AgCO₃ (Ama2, no. 40) by rev-vdW-DF2 => calculated density 3.73 g cm⁻³, N(EF) 0.377 per eV per atom
LiRu2B2 (I4/mmm) by r²SCAN => calculated density 5.54 g cm⁻³, crystal binding energy relative to isolated atoms 5.36 eV per atom, N(EF) 0.48 per eV per atom
PmCo₅ (P6/mmm, no. 191) by r²SCAN => calculated density 8.58 g cm⁻³, E_hull (compound itself excluded from the hull) 7 meV/atom, N(EF) 0.91 per eV per atom
NaRuCl₆ (R3̄m, no. 166) by r2SCAN+rVV10 => calculated density 2.54 g cm⁻³, E_hull (compound itself excluded from the hull) 57 meV/atom, crystal binding energy relative to isolated atoms 2.97 eV per atom
AgBiCr₄O₁₄ (I4, no. 79) by r²SCAN => calculated density 4.24 g cm⁻³, crystal binding energy relative to isolated atoms 4.54 eV per atom
CaEr2O4 (Pnma) by r²SCAN => calculated density 7.76 g cm⁻³, E_hull (compound itself excluded from the hull) 47 meV/atom
SrIn₂O₄ (Pnma, no. 62) by r²SCAN => calculated density 6.81 g cm⁻³, E_hull (compound itself excluded from the hull) -65 meV/atom, crystal binding energy relative to isolated atoms 4.81 eV per atom
L12 NbRh₃ by PBE => calculated density 11.32 g cm⁻³, E_hull (compound itself excluded from the hull) 7 meV/atom, crystal binding energy relative to isolated atoms 6.58 eV per atom, N(EF) 0.56 per eV per atom
CsBiTa2O7 (Pmm2) by r²SCAN => calculated density 7.71 g cm⁻³, crystal binding energy relative to isolated atoms 6.12 eV per atom
PbCdS2 (Cm) by r²SCAN => calculated density 6.21 g cm⁻³
Cs₂CuAs (Cmcm, no. 63) by r²SCAN => calculated density 4.80 g cm⁻³, E_hull (compound itself excluded from the hull) -27 meV/atom, crystal binding energy relative to isolated atoms 2.46 eV per atom
Ac2PtSi3 (P6/mmm) by r²SCAN => calculated density 8.56 g cm⁻³, crystal binding energy relative to isolated atoms 5.47 eV per atom, N(EF) 0.516 per eV per atom
RuCl₂F (Immm, no. 71) by r2SCAN+rVV10 => calculated density 4.19 g cm⁻³, E_hull (compound itself excluded from the hull) 26 meV/atom, crystal binding energy relative to isolated atoms 3.70 eV per atom, N(EF) 0.48 per eV per atom
post-perovskite Mn₂O₃ by r²SCAN => calculated density 5.61 g cm⁻³, E_hull (compound itself excluded from the hull) 92 meV/atom, crystal binding energy relative to isolated atoms 4.98 eV per atom; vs measured: Mn2O3 (bixbyite, Tl2O3 type, Ia-3): density = 5.032 g/cm³ (298 K, X-ray density); Mn2O3 (phase not stated): cohesive energy = 4.76 eV per atom
CoRh2O4 (Fd-3m) by r2SCAN+U => calculated density 7.04 g cm⁻³, E_hull (compound itself excluded from the hull) -48 meV/atom
Cu2IO6 (C2/m) by r2SCAN+rVV10 => calculated density 5.50 g cm⁻³, E_hull (compound itself excluded from the hull) 110 meV/atom, crystal binding energy relative to isolated atoms 3.38 eV per atom, N(EF) 0.30 per eV per atom